Computed values

Within rMS-RPBEl, La$_2$GaAl$_2$Ge (Amm2) is found to have a near-Fermi-level density of states (DOS, window half-width ≈ 0.4 eV) of 0.465 states/eV per atom.

Within r2SCAN meta-GGA, CaMg5Ge2O2 (Imm2) is found to have a near-Fermi-level density of states (DOS, window half-width ≈ 0.4 eV) of 0.057 states/eV per atom, a highest zone-center phonon frequency of the computed cell of 457.5 cm-1 and a mixing energy relative to Ca$_3$GeO and Mg$_3$GeO in the Imma structure of 30.00 meV per atom.

Within HSE06 hybrid DFT, ZrTa$_2$C (C2/m) is found to have a near-Fermi-level density of states (DOS, window half-width ≈ 0.4 eV) of 0.402 states/eV per atom.

Within HSE06 hybrid DFT, ZrTaC$_2$ (P-3m1) is found to have a near-Fermi-level density of states (DOS, window half-width ≈ 0.4 eV) of 0.198 states/eV per atom.

Within HSE12s+SOC, Pb2Ge3Si3 (Pm) is found to have a near-Fermi-level density of states (DOS, window half-width ≈ 0.4 eV) of 0.052 states/eV per atom.

Within DFT (PBEsol), Ba$_2$Br$_5$ (Ibam) is found to have a near-Fermi-level density of states (DOS, window half-width ≈ 0.4 eV) of 0.180 states/eV per atom, a VRH shear modulus G of 14.80 GPa, an E$_{Hill}$ of 38.21 GPa, a polycrystalline Poisson's ratio ν (Hill average) of 0.291, a longitudinal wave speed c$_L$ in a polycrystal of 3.134 km s⁻¹ and a polycrystalline transverse sound velocity of 1.702 km s⁻¹.

Within r2SCAN meta-GGA, V$_9$Ti$_2$Re (Cmmm) is found to have a near-Fermi-level density of states (DOS, window half-width ≈ 0.4 eV) of 1.400 states/eV per atom, a VRH shear modulus G of 35.95 GPa, an E$_{Hill}$ of 101.4 GPa, a highest zone-center phonon frequency of the computed cell of 278.1 cm-1, a mixing energy relative to V$_3$Re and V$_3$Ti in the P4/mmm structure of -1.693 meV per atom and a polycrystalline Poisson's ratio ν (Hill average) of 0.410.

MoSi$_5$C$_6$ (P3m1) was studied in PBEsol+SOC, where its near-Fermi-level density of states (DOS, window half-width ≈ 0.4 eV) equals 0.185 states/eV per atom.